Simulation summary

BrFOSn2(110) slab [Cmme, no. 67], 7.7 Å thick film | HISS | electron affinity (EA) 2.97 eV
Sb5ScY4(100) slab [I4/m, no. 87], 9.6 Å thick film | DFT-HSE06 | electron affinity (EA) 4.12 eV
BCNa(11-20) slab [P6_3/mmc, no. 194], 4.2 Å thick film | HLE17 | electron affinity (EA) 2.79 eV
HfO5Y2(001) slab [Cmcm, no. 63], 5.4 Å thick film | DFT-PBEsol | electron affinity (EA) 1.46 eV
orthorhombic bismuth manganese trioxide(100) slab, 8.4 Å thick film | HISS (remark: doubtful: this k-mesh is coarse for a metal) | electron affinity (EA) 4.22 eV
Gd2S3-type scandium sesquioxide(100) slab, 11.2 Å thick film | mBEEF | electron affinity (EA) 3.78 eV
AuCaScTe3(110) slab [P2_1/m, no. 11], 10.9 Å thick film | DFT-PBEsol | electron affinity (EA) 3.84 eV
ordered Hf0.5Zr0.5O2(110) slab [I4_1/amd, no. 141], 7.1 Å thick film | DFT-HSE06 | electron affinity (EA) 1.42 eV
BaBePH [P3m1], (11-20) surface, 6.0 Å film | vdW-DF3-opt1 | electron affinity (EA) 2.72 eV
IMgO6Tl(11-20) slab [P312, no. 149], 10.4 Å thick film | DFT (LDA) | electron affinity (EA) 7.26 eV
Cl2Co2O4Sr3, (101) thin film, ca. 8 Å thick | DFT-HSE06 (remark: doubtful) | electron affinity (EA) 2.41 eV
GdNbO4 [I41/a], (001) surface, 5.5 Å film | DFT-PBEsol | electron affinity (EA) 4.04 eV
rubidium trichlorostannate (RbSnCl3) [Amm2, no. 38], (010) surface, 19.0 Å thick film | DFT-HSE06 (remark: doubtful: the cells may differ in a second way, such as a distortion that only some of them made, so their differences needn't come from the stated change) | electron affinity (EA) 2.82 eV
MoN2Zn(11-20) slab [P6_3mc, no. 186], 7.2 Å thick film | HSEsol | electron affinity (EA) 3.68 eV
CSi8Sn(010) slab [Cm, no. 8], 7.4 Å thick film | HISS | electron affinity (EA) 4.97 eV
CaGa2N4Si(100) slab [I-42m, no. 121], 4.9 Å thick film | DFT-PBEsol | electron affinity (EA) 4.63 eV